Ti₃TaAl₂N₂ (P3m1, no. 156) by r2SCAN meta-GGA → ΔEf -1.17 eV/atom
CrIr₃ (Pm3̄m, no. 221) by HSE06 hybrid DFT (remark: doubtful: it includes the strain energy of another functional's geometry) → ΔEf -0.21 eV/atom
Ta₅Sn (Cmmm, no. 65) by HSE06 hybrid DFT → ΔEf -0.10 eV/atom
strontium digermanide (R3̄m, no. 166) by rev-vdW-DF2 (remark: doubtful: it includes the strain energy of another functional's geometry) → ΔEf -0.51 eV/atom